Compound & Space group & lab value & Theory & Remark & Bulk elastic modulus [GPa] \\
\hline
Sc$_4$Sb$_2$PSe & P4/mmm & - & DFT-r2SCAN & - & 81 \\
LaAu$_4$Sn & F$\bar{4}$3m & - & PET-OMat-S (machine-learned potential) & - & 94 \\
Pd3Hf & Pm-3m & - & DFT-PBEsol & - & 207 \\
Cd$_3$Hg$_2$Te$_5$ & Imm2 & - & DFT-r2SCAN & - & 40 \\
NbPt$_2$Ni & I4/mmm & - & DFT-HSE06 & - & 270 \\
Sc$_2$LiCu$_2$ & I4/mmm & - & DFT-PBEsol & - & 56 \\
Au$_6$Si & P4/mmm & - & DFT-HSE06 & - & 137 \\
KAgCl3 & C2/c & - & DFT-PBEsol & - & 14 \\
Cs2ScCl5 & P4/mmm & - & DFT-PBEsol & - & 12 \\
RuCu$_2$Pt$_2$Pd$_4$ & Imm2 & - & PET-OMat-S (machine-learned potential) & - & 174 \\
AgIn3P2Te2 & P-4m2 & - & SevenNet-l3i5 (machine-learned potential) & - & 43 \\
Co$_2$SbPO$_6$ & Cmcm & - & PET-OMat-S (machine-learned potential) & not the ground state & 89 \\
Au$_6$InSn & Cmmm & - & DFT-PBEsol & - & 126 \\
LiTiIrSn & F$\bar{4}$3m & - & BLYP & - & 130 \\
CsIF6 & R-3m & - & PET-MAD-S 1.6 (machine-learned potential) & - & 13 \\
Sr2Mg2ZnHg3Si4 & Cm & - & PET-OMat-S (machine-learned potential) & - & 51 \\
LaBr$_3$ & R$\bar{3}$ & - & HSE06+D3 & - & 8 \\
Ba$_3$ZnP$_2$O & P4/mmm & - & DFT-PBEsol & - & 39 \\
Zn2AgS4 & Fd-3m & - & SevenNet-0 (machine-learned potential) & - & 64 \\
TiSi & P4/mmm & - & PET-OMAD-S (machine-learned potential) & doubtful: the cell is unstable against strain in DFT & 151 \\
TiTaFeRh & F$\bar{4}$3m & - & DFT-r2SCAN & - & 202 \\
SiO$_2$ & C2/m & SiO2 (amorphous): bulk modulus 36.5 GPa (isothermal) & MACE-MPA-0+D3(BJ) (machine-learned potential) & - & 261 \\
Pt3Ag5 & P4/mmm & - & PET-MAD-S 1.6 (machine-learned potential) & - & 120 \\
Ca2Mg2SiGe & Cm & - & MACE-MPA-0 (machine-learned potential) & - & 51 \\